Computed values

Task: estimate the rev-vdW-DF2 result for Ge_Pd (4-fold site) in palladium silicide (#157) (substituted fraction x = 1/18).
Answer: DOS near E_F (about ±0.4 eV) 0.238 states/eV per atom

Task: estimate the r2SCAN meta-GGA result for Rh substituting for Nb in D022 NbAl3 (I4/mmm) (1 in 9).
Answer: DOS near E_F (about ±0.4 eV) 0.172 states/eV per atom

Task: estimate the HSE06 hybrid DFT result for Sc_Ti in Ge4 Mo1 Ti1 (#12) (substituted fraction x = 1/6).
Answer: DOS near E_F (about ±0.4 eV) 0.294 states/eV per atom

Task: estimate the DFT (PBEsol) result for a neutral Fe vacancy in Ta3W2Fe (P4/mmm) (24-atom cell).
Answer: DOS near E_F (about ±0.4 eV) 0.700 states/eV per atom, spin polarization near the Fermi level 3.97 %, net spin magnetisation per cell 0.934 μB and highest spin magnetic moment among all atomic sites 0.854 μB

Q: What does HSE06 hybrid DFT give for ordered Sn2Ge0.5Si0.5C (#6)?
A: The DOS near E_F (about ±0.4 eV) is 0.157 states/eV per atom.

Q: What does mBEEF give for La_Nb in Nb2AlC MAX phase (#194) (substituted fraction x = 1/16)?
A: The DOS near E_F (about ±0.4 eV) is 0.370 states/eV per atom.

Task: estimate the vdW-DF-C09 result for neutral Va_Zr in Se3 Y1 Zr1 (#2) (simulation box of 30 atoms).
Answer: DOS near E_F (about ±0.4 eV) 0.288 states/eV per atom

Task: estimate the r²SCAN+rVV10 result for neutral Va_Fe (14-fold site) in B5 Fe12 Si1 (#71) (simulation box of 36 atoms) (remark: doubtful: the cells may differ in a second way, such as a distortion that only some of them made, so their differences needn't come from the stated change).
Answer: DOS near E_F (about ±0.4 eV) 0.539 states/eV per atom, spin polarization near the Fermi level -36.05 %, net spin magnetisation per cell 52.58 μB and highest spin magnetic moment among all atomic sites 2.818 μB

Q: What does GFN1-xTB (tight binding) give for TiPt2S2Se4 (P-3m1) (remark: doubtful: it relaxed to a cell whose proportions differ from the given one's by over 8%)?
A: The DOS near E_F (about ±0.4 eV) is 1.021 states/eV per atom.

Task: estimate the SCAN+rVV10 result for neutral Ca_i in B1 Ca1 Fe1 (#129) (simulation box of 24 atoms).
Answer: DOS near E_F (about ±0.4 eV) 0.527 states/eV per atom, spin polarization near the Fermi level -33.42 %, net spin magnetisation per cell 6.816 μB and highest spin magnetic moment among all atomic sites 1.123 μB

Task: estimate the OFR2 result for neutral Ba_i in Ba1 Ga2 Pt2 (#139) (simulation box of 25 atoms).
Answer: DOS near E_F (about ±0.4 eV) 0.441 states/eV per atom

Q: What does HSE06 hybrid DFT give for neutral Va_Co (site 3 of 3) in Co5 Fe1 Ni12 (#65) (simulation box of 36 atoms)?
A: The DOS near E_F (about ±0.4 eV) is 0.313 states/eV per atom, the spin polarization near the Fermi level is -37.28 %, the net spin magnetisation per cell is 41.53 μB and the highest spin magnetic moment among all atomic sites is 3.362 μB.